First-principles data

At the PBE0-D3(BJ) on r2SCAN+rVV10 geometries level, the reaction Si-N + HF → Si-F + H-N of one molecule with one Si-N bond in amorphous phase of Hf2Si2O5N2 (at one 1.78 Å bond picked for a low transition state and for a low product, with the attacked Si bonded to 3 O and 1 N, and the leaving N to 3 Si at angles of 116° and 120° to the bond) (remark: a learned potential made the glass) shows a calculated gap of the cell at Γ (before the molecule comes) of 4.96 eV.

According to PBE0-D3(BJ) on r2SCAN+rVV10 geometries, the reaction Si-CH3 + H2O → Si-OH + CH4 of one molecule with one Si-CH3 bond in porous low-k organosilicate glass (SiCOH) with two methyl groups per three Si atoms (simulated as Si27C18O45H54) (at one 1.84 Å bond picked for a low transition state, with the attacked Si bonded to 3 O and 1 C, and the leaving C to 3 H and 1 Si at angles of 110°, 111° and 111° to the bond) (remark: the glass is a bond-switching model) has a calculated gap of the cell at Γ (before the molecule comes) of 7.77 eV, a calculated gap of the cell at Γ (with the molecule beside it, before it reacts) of 7.53 eV, a calculated gap of the cell at Γ (at the transition state) of 6.52 eV and a calculated gap of the cell at Γ (in the product) of 7.77 eV.

At the PBE0-D3(BJ) on r2SCAN+rVV10 geometries level, the reaction Si-N + HF → Si-F + H-N of one molecule with one Si-N bond in hydrogenated amorphous silicon carbonitride (SiCN:H) with 39% H (modelled as Si36N22C28H54) (at one 1.76 Å bond picked for a low transition state, with the attacked Si bonded to 1 H, 1 N and 2 C, and the leaving N to 3 Si at angles of 106° and 117° to the bond) (remark: the glass is a bond-switching model; the highest of 2 saddles) shows a calculated gap of the cell at Γ (at the transition state) of 5.55 eV.

According to PBE0-D3(BJ) on r2SCAN+rVV10 geometries, the reaction Si-Si + H2O → Si-OH + H-Si of one molecule with one Si-Si bond in hydrogenated amorphous silicon carbide (SiC:H) with 42% H (modelled as Si40C44H60) (at one 2.4 Å bond picked as typical, with the attacked Si bonded to 1 H, 1 C and 2 Si, and the leaving Si to 3 C and 1 Si at angles of 89°, 111° and 119° to the bond) (remark: the glass is a bond-switching model) has a calculated gap of the cell at Γ (before the molecule comes) of 4.57 eV, a calculated gap of the cell at Γ (with the molecule beside it, before it reacts) of 4.58 eV, a calculated gap of the cell at Γ (at the transition state) of 3.23 eV and a calculated gap of the cell at Γ (in the product) of 4.55 eV.